* HoNiSb (F-43m): RPBE (remark: 4f levels left out) theoretical least direct gap 1.11 eV